Task: estimate the DFT-r2SCAN result for the lithium zinc germanide Li7Zn5Ge3 (No. 42).
Answer: solar absorptance αs (flat surface) 43 %, negative of the ratio of the real to the imaginary part of the permittivity at 633 nm 0.20, optical reflectance for 633 nm light 37 %, visible light transmittance of a film 10 nm thick 55 %, polarization contrast in reflectance at 633 nm 14 points and second-highest principal plasma energy divided by the highest 1

Q: What does DFT-r2SCAN give for the barium lead titanium oxide Ba2PbTiO6 (No. 225)?
A: The calculated density is 7.35 g/cm^3, the signed distance to the hull of all other phases (positive above) is 5 meV atom⁻¹ and the crystal binding energy relative to isolated atoms is 5.52 eV/atom.

Task: estimate the r2SCAN+rVV10 result for NaAuZn intermetallic (No. 62).
Answer: volume 19.6 Å^3/atom

Q: What does DFT-r2SCAN give for NaLi2BrCl2 (Cmc21)?
A: The calculated density is 2.16 g/cm^3, the signed distance to the hull of all other phases (positive above) is 31 meV atom⁻¹ and the crystal binding energy relative to isolated atoms is 3.31 eV/atom.

Task: estimate the DFT-HSE06 result for the cesium copper scandium chloride Cs2CuScCl6 (No. 225).
Answer: calculated direct gap Eg^dir 4.01 eV, calculated density 3.60 g/cm^3 and signed distance to the hull of all other phases (positive above) 40 meV atom⁻¹

Task: estimate the r2SCAN+rVV10 result for B2S2O9 (No. 5).
Answer: volume 10.4 Å^3/atom

Task: estimate the DFT-PBE result for the potassium lithium selenide KLiSe3 (No. 36).
Answer: calculated density 3.56 g/cm^3, signed distance to the hull of all other phases (positive above) 62 meV atom⁻¹ and crystal binding energy relative to isolated atoms 2.80 eV/atom

Task: estimate the r2SCAN+rVV10 result for the silver telluride Ag2Te3 (No. 15).
Answer: formation energy from the elements -0.01 eV/atom

Task: estimate the DFT-PBEsol result for the hafnium carbide Hf2C (No. 166).
Answer: intrinsic (phonon-limited) resistivity along the easy transport direction at room temperature 20.73 μΩ-cm, ratio of the resistivity along the least conductive direction to that along the most conductive 1.55, phonon-limited electrical resistivity at 77 K from the Ziman formula 3.46 μΩ-cm, temperature coefficient of the phonon-limited resistivity at room temperature 0.39 % per K, electron momentum relaxation time at room temperature (Drude model) 12.2 fs and Drude plasma frequency ωp from PBEsol 4.13 eV

Q: What does DFT-r2SCAN give for NaBiS2 (R-3m)?
A: The volume is 23.9 Å^3/atom.

Task: estimate the r2SCAN+rVV10 result for KNa2SbS4 (I-42m).
Answer: total magnetic moment per atom 0.00 μB/atom

Q: What does r2SCAN+rVV10 give for RbSnCl3 (rubidium tin trichloride) (No. 63)?
A: The total magnetic moment per atom is 0.00 μB/atom.